Computed values

| compound | case | method | remark | result |
|---|---|---|---|---|
| amorphous Ta$_2$O$_5$ with 4.7 OH/nm² | reaction O-H* + MoCl5 → O-MoCl4* + HCl at a full inhibitor layer of acetylacetone (enol) (bound by Hacac + OH* → C5H7O2* + H2O; 3.1 per nm²), 1.27 nm² cell | optB88-vdW//r²SCAN+rVV10 | not checked against measurements; one patch of a glass that a learned potential made; the slab has a lower form | E$_{TS}$ − E(separated reactants) 0.05 eV; energy barrier with respect to the adsorbed state 1.22 eV; transition-state destabilization by the inhibitor (positive if raised), inhibited minus uninhibited surface at their respective best sites 2.16 eV; adsorbed-product state energy with respect to the isolated reactants -1.32 eV; net reaction energy with reactants and products at infinite separation -0.81 eV |
| otherwise H-passivated 4H-SiC(000$\bar{1}$) surface with bilayer-high steps | reaction PH3(g) → PH2* + H* (dissociative adsorption) at two neighbouring atoms of a step's edge (bare Si and bare Si), 2.62 nm² cell | ωB97M-V//r²SCAN+rVV10 | r2SCAN+rVV10 missed its lab check on barriers; a barrierless path may exist; a spin crossing wasn't calculated; a structure isn't fully relaxed; its electronic state is in doubt | saddle-point energy relative to the separated reactants -0.61 eV |
| clean Ru(0001) surface | reaction HfCp2Cl2 → Hf(C5H5)2Cl* + Cl* (HfCp2Cl2 = dichlorobis(cyclopentadienyl)hafnium) at a full inhibitor layer of bis(dimethylamino)dimethylsilane (bound by SiMe2(NMe2)2 → SiC6H17N2* + ½ H2; 1.9 per nm²), 1.57 nm² cell | r²SCAN+rVV10 | not checked against measurements; an unconfirmed saddle; its electronic state is in doubt; the inhibitors move aside, over an unknown barrier | E$_{TS}$ − E(separated reactants) 0.39 eV; energy barrier with respect to the adsorbed state 1.04 eV; transition-state destabilization by the inhibitor (positive if raised), inhibited minus uninhibited surface at their respective best sites 2.63 eV |
| clean Mo(110) surface | reaction Mo(NtBu)2(NMe2)2 → Mo(NtBu)2(NMe2)* + NMe2* (Mo(NtBu)2(NMe2)2 = bis(tert-butylimido)bis(dimethylamido)molybdenum) at a full inhibitor layer of trimethoxy(propyl)silane (bound by Si(nPr)(OMe)3 → SiC5H13O2* + CH2O* + ½ H2; 2.0 per nm²), 1.54 nm² cell | r²SCAN+rVV10 | not checked against measurements; the inhibitors move aside, over an unknown barrier | E$_{TS}$ − E(separated reactants) 1.84 eV; energy barrier with respect to the adsorbed state 2.74 eV; transition-state destabilization by the inhibitor (positive if raised), inhibited minus uninhibited surface at their respective best sites 6.49 eV |
| amorphous HfO$_2$ with 6.7 OH/nm² | reaction O-H* + Hf(NMe2)4 → O-Hf(NMe2)3* + HNMe2 (Hf(NMe2)4 = tetrakis(dimethylamido)hafnium) at a full inhibitor layer of butylphosphonic acid (bound by BuPO3H2 + OH* → PC4H10O3* + H2O; 3.3 per nm²), 1.19 nm² cell | r²SCAN+rVV10 | not checked against measurements; from a constrained structure, not a true saddle; one patch of a glass that a learned potential made | E$_{TS}$ − E(separated reactants) 1.36 eV; energy barrier with respect to the adsorbed state 2.15 eV; transition-state destabilization by the inhibitor (positive if raised), inhibited minus uninhibited surface at their respective best sites 3.42 eV |
| amorphous Al$_2$O$_3$ with 7.2 OH/nm² | reaction O-H* + MoOCl4 → O-MoOCl3* + HCl at a full inhibitor layer of aniline (bound by aniline + OH* → C6H6N* + H2O; 4.5 per nm²), 1.11 nm² cell | rev-vdW-DF2//r²SCAN+rVV10 | not checked against measurements; from a constrained structure, not a true saddle; one patch of a glass that a learned potential made; the slab has a lower form | E$_{TS}$ − E(separated reactants) 2.77 eV; transition-state destabilization by the inhibitor (positive if raised), inhibited minus uninhibited surface at their respective best sites 3.76 eV |
| hydrogenated amorphous silicon carbon nitride (SiCN:H) with 39 at.% H (model composition Si$_{36}$N$_{22}$C$_{28}$H$_{54}$) | reaction Si-N + H2 → Si-H + H-N of one molecule with one Si-N bond, at one 1.75 Å bond picked for a low transition state, with the attacked Si bonded to 2 N and 2 C, and the leaving N to 1 H and 2 Si at angles of 108° and 115° to the bond | r²SCAN+rVV10 | barely checked against measurements; the glass is a bond-switching model; probably about 0.2 eV too low, to judge by coupled cluster on molecules; the highest of 2 saddles; the attacked bond doesn't fully break | ΔE‡ (relative to the separated gas molecule and glass) 1.57 eV; E$_{act}$ with respect to the molecule's most favorable state next to the bond 1.68 eV |
| amorphous Si$_3$N$_4$, surface groups: 4.3 NH$_2$/nm² + 4.3 NH/nm² | reaction [C5HF6O2]* + Hf(NMe2)4 → NMe2* + [C5HF6O2]Hf(NMe2)3 (Hf(NMe2)4 = tetrakis(dimethylamido)hafnium) at a full inhibitor layer of hexafluoroacetylacetone (enol) (bound by Hhfac + NH2* → C5HO2F6* + NH3; 1.7 per nm²), less one molecule per cell,, 1.16 nm² cell | r²SCAN+rVV10 | not checked against measurements; from a constrained structure, not a true saddle; its edge-sharing tetrahedra may be unusually reactive; one patch of a glass that a learned potential made; the slab has a lower form | E$_{TS}$ − E(separated reactants) 1.43 eV; energy barrier with respect to the adsorbed state 2.47 eV |
| Si$_{36}$O$_{75}$H$_6$ model of amorphous SiO$_2$ with a 1:6 OH-to-Si ratio | reaction Si-OH + H2 → Si-H + H2O of one molecule with one Si-OH bond, at one 1.6 Å bond picked for a low product, with the attacked Si bonded to 4 O, and the leaving O to 1 H and 1 Si at an angle of 118° to the bond | r²SCAN on r²SCAN+rVV10 geometries | barely checked against measurements; the glass is a bond-switching model; probably about 0.2 eV too low, to judge by coupled cluster on molecules; the highest of 2 saddles | ΔE‡ (relative to the separated gas molecule and glass) 2.47 eV; E$_{act}$ with respect to the molecule's most favorable state next to the bond 2.51 eV |
| clean W(110) surface | reaction TaCl5 → TaCl4* + Cl* at a full inhibitor layer of (dimethylamino)trimethylsilane (bound by SiMe3(NMe2) → SiC5H14N* + ½ H2; 2.0 per nm²), 1.48 nm² cell | rev-vdW-DF2//r²SCAN+rVV10 | not checked against measurements; the inhibitors move aside, over an unknown barrier; the top may be a constrained point on the way into the layer | E$_{TS}$ − E(separated reactants) -0.38 eV |
| amorphous SiO2 | reaction Si-O + NH3 → Si-NH2 + H-O of one molecule with one Si-O bond, at one 1.65 Å bond picked for a low transition state and for a low product, with the attacked Si bonded to 4 O, and the leaving O to 2 Si at an angle of 157° to the bond | PBE0-D3(BJ) on r²SCAN+rVV10 geometries | barely checked against measurements; a learned potential made the glass; probably about 0.2 eV too low, to judge by coupled cluster on molecules | ΔE‡ (relative to the separated gas molecule and glass) 0.24 eV; E$_{act}$ with respect to the molecule's most favorable state next to the bond 0.54 eV |
| pristine TiN(100) | reaction [C6H5N]H* + MoF6 → [C6H5N]MoF5* + HF at a full inhibitor layer of aniline (bound by aniline → C6H6N* + ½ H2; 4.5 per nm²), less one molecule per cell,, 1.78 nm² cell | optB88-vdW//r²SCAN+rVV10 | not checked against measurements; the top may be a constrained point on the way into the layer | E$_{TS}$ − E(separated reactants) -1.11 eV |
| amorphous TiO$_2$ with 4.1 OH/nm² | reaction O-H* + MoCl5 → O-MoCl4* + HCl at a full inhibitor layer of 3-hexyne (bound by hexyne + H* → C6H11*; 2.7 per nm²), less one molecule per cell,, 1.46 nm² cell | r²SCAN+rVV10 | not checked against measurements; an unconfirmed saddle; its electronic state is in doubt; one patch of a glass that a learned potential made | E$_{TS}$ − E(separated reactants) -0.33 eV; energy barrier with respect to the adsorbed state 1.11 eV; transition-state destabilization by the inhibitor (positive if raised), inhibited minus uninhibited surface at their respective best sites 0.65 eV |
| OH-terminated wz-CoO(0001), 5.7 bridge-bonded OH per nm², a model for cobalt's native oxide | reaction BuSH → SBu* + H* (by S-H scission; BuSH = butanethiol), 1.40 nm² cell | optB88-vdW//r²SCAN+rVV10 | r2SCAN+rVV10 missed its lab check on barriers; a lower path may exist; an unconfirmed saddle; this method nearly closes the oxide's gap | E$_{TS}$ − E(separated reactants) -0.94 eV |
| clean (001) surface of C54-type TiSi$_2$ | reaction Hf(NMe2)4 → C8H23HfN4* + H* (by C-H scission; Hf(NMe2)4 = tetrakis(dimethylamido)hafnium) at a full inhibitor layer of bis(dimethylamino)dimethylsilane (bound by SiMe2(NMe2)2 → SiC4H12N* + C2H6N*; 1.3 per nm²), 1.57 nm² cell | optB88-vdW//r²SCAN+rVV10 | not checked against measurements; the slab has a lower form | E$_{TS}$ − E(separated reactants) 0.70 eV; energy barrier with respect to the adsorbed state 1.58 eV; transition-state destabilization by the inhibitor (positive if raised), inhibited minus uninhibited surface at their respective best sites 3.00 eV |
| clean Co(0001) surface | reaction [C6H5N]H* + CoCp2 → [C6H5N]Co(C5H5)* + CpH (CoCp2 = bis(cyclopentadienyl)cobalt) at a full inhibitor layer of aniline (bound by aniline → C6H6N* + ½ H2; 2.0 per nm²), less one molecule per cell,, 1.47 nm² cell | rev-vdW-DF2//r²SCAN+rVV10 | not checked against measurements; a structure isn't fully relaxed; from a constrained structure, not a true saddle | E$_{TS}$ − E(separated reactants) 1.90 eV; energy barrier with respect to the adsorbed state 2.93 eV |
| amorphous silicon nitride with 20 at.% incorporated H (SiN:H, simulated as Si$_{44}$N$_{62}$H$_{26}$) | reaction Si-H + H2O → Si-OH + H2 of one molecule with one Si-H bond, at one 1.47 Å bond picked as typical, with the attacked Si bonded to 1 H and 3 N, and the leaving H to 1 Si | r²SCAN on r²SCAN+rVV10 geometries | barely checked against measurements; the glass is a bond-switching model; probably about 0.2 eV too low, to judge by coupled cluster on molecules | ΔE‡ (relative to the separated gas molecule and glass) 1.68 eV; E$_{act}$ with respect to the molecule's most favorable state next to the bond 2.26 eV |
| phosphosilicate glass with one P to eight Si (modelled as Si32P4O74) | reaction P-O + HCl → P-Cl + H-O of one molecule with one P-O bond, at one 1.57 Å bond picked as typical, with the attacked P bonded to 4 O, and the leaving O to 1 P and 1 Si at an angle of 122° to the bond | rev-vdW-DF2 on r²SCAN+rVV10 geometries | barely checked against measurements; the glass is a bond-switching model; probably about 0.2 eV too low, to judge by coupled cluster on molecules | ΔE‡ (relative to the separated gas molecule and glass) 2.00 eV; E$_{act}$ with respect to the molecule's most favorable state next to the bond 2.44 eV |
| bare Cu(111) | reaction [C5H4N]* + Ru(EtCp)2 → EtCp* + [C5H4N]Ru(EtCp)* (Ru(EtCp)2 = bis(ethylcyclopentadienyl)ruthenium) at a full inhibitor layer of pyridine (bound by pyridine → C5H4N* + ½ H2; 4.7 per nm²), less one molecule per cell,, 1.48 nm² cell | optB88-vdW//r²SCAN+rVV10 | not checked against measurements; from a constrained structure, not a true saddle | E$_{TS}$ − E(separated reactants) 3.78 eV; energy barrier with respect to the adsorbed state 4.90 eV |
| hybrid organosilica glass (SiCOH) with CH$_2$ substituted for one in four bridging oxygens (simulation cell Si$_{32}$C$_{16}$O$_{48}$H$_{32}$) | reaction Si-O + H2O → Si-OH + H-O of one molecule with one Si-O bond, mean over 3 typical bonds | r²SCAN+rVV10 | barely checked against measurements; the glass is a bond-switching model; probably about 0.2 eV too low, to judge by coupled cluster on molecules | ΔE‡ (relative to the separated gas molecule and glass) 1.41 eV; E$_{act}$ with respect to the molecule's most favorable state next to the bond 1.93 eV |
| hydrogenated amorphous silicon carbide (SiC:H) with 42% H (modelled as Si40C44H60) | reaction Si-Si + H2O → Si-OH + H-Si of one molecule with one Si-Si bond, at one 2.39 Å bond picked for a low transition state, with the attacked Si bonded to 2 C and 2 Si, and the leaving Si to 1 H, 2 C and 1 Si at angles of 98°, 116° and 116° to the bond | r²SCAN+rVV10 | barely checked against measurements; the glass is a bond-switching model; probably about 0.2 eV too low, to judge by coupled cluster on molecules | ΔE‡ (relative to the separated gas molecule and glass) 1.31 eV; E$_{act}$ with respect to the molecule's most favorable state next to the bond 1.50 eV |
| hydrogenated amorphous silicon carbon nitride (SiCN:H) with 21 at.% H (model composition Si$_{46}$N$_{32}$C$_{26}$H$_{28}$) | reaction Si-H + NH3 → Si-NH2 + H2 of one molecule with one Si-H bond, at one 1.49 Å bond picked for a low transition state, with the attacked Si bonded to 1 H and 3 C, and the leaving H to 1 Si | PBE0-D3(BJ) on r²SCAN+rVV10 geometries | barely checked against measurements; the glass is a bond-switching model; other bonds change too; this glass's gap and easiest reactions may be those of defects; probably about 0.2 eV too low, to judge by coupled cluster on molecules; the highest of 2 saddles | ΔE‡ (relative to the separated gas molecule and glass) 0.80 eV; E$_{act}$ with respect to the molecule's most favorable state next to the bond 1.24 eV |
| SiOCN (amorphous, 11 at% H, model formula Si$_{40}$O$_{40}$N$_{18}$C$_{10}$H$_{14}$) | reaction Si-N + H2O → Si-OH + H-N of one molecule with one Si-N bond, at one 1.73 Å bond picked for a low transition state, with the attacked Si bonded to 2 O, 1 N and 1 C, and the leaving N to 3 Si at angles of 107° and 135° to the bond | r²SCAN on r²SCAN+rVV10 geometries | barely checked against measurements; the glass is a bond-switching model; probably about 0.2 eV too low, to judge by coupled cluster on molecules; the attacked bond doesn't fully break | ΔE‡ (relative to the separated gas molecule and glass) 0.61 eV; E$_{act}$ with respect to the molecule's most favorable state next to the bond 0.95 eV |
| Cu2O(100) with 5.6 bridging OH per nm² (a model of copper's native oxide) | reaction O-H* + HfCl4 → O-HfCl3* + HCl at a full inhibitor layer of (dimethylamino)trimethylsilane (bound by SiMe3(NMe2) + H* → SiC3H9* + C2H7N; 2.8 per nm²), 1.43 nm² cell | HSE06-D3(BJ)//r²SCAN+rVV10 | not checked against measurements; from a constrained structure, not a true saddle; the products lie above the transition state | E$_{TS}$ − E(separated reactants) 0.79 eV; transition-state destabilization by the inhibitor (positive if raised), inhibited minus uninhibited surface at their respective best sites 1.71 eV |
| amorphous Hf2Si2O5N2 | reaction Hf-N + NH3 → Hf-NH2 + H-N of one molecule with one Hf-N bond, at one 2.06 Å bond picked for a low transition state, with the attacked Hf bonded to 3 O and 2 N, and the leaving N to 4 Hf at angles of 94°, 103° and 136° to the bond | rev-vdW-DF2 on r²SCAN+rVV10 geometries | barely checked against measurements; a learned potential made the glass; other bonds change too; probably about 0.2 eV too low, to judge by coupled cluster on molecules; the search is unsure in glasses with a metal; the attacked bond doesn't fully break | ΔE‡ (relative to the separated gas molecule and glass) 0.17 eV; E$_{act}$ with respect to the molecule's most favorable state next to the bond 1.42 eV |
| hydroxylated monoclinic ZrO2(-111), with 4.5 bridging OH per nm² | reaction Ru(tmm)(CO)3 → Ru(tmm)(CO)2* + CO (Ru(tmm)(CO)3 = tricarbonyl(trimethylenemethane)ruthenium) at a full inhibitor layer of acetylacetone (enol) (bound by Hacac + OH* → C5H7O2* + H2O; 3.0 per nm²), 1.33 nm² cell | r²SCAN+rVV10 | not checked against measurements; from a constrained structure, not a true saddle | E$_{TS}$ − E(separated reactants) 3.55 eV; energy barrier with respect to the adsorbed state 4.03 eV; transition-state destabilization by the inhibitor (positive if raised), inhibited minus uninhibited surface at their respective best sites 2.85 eV |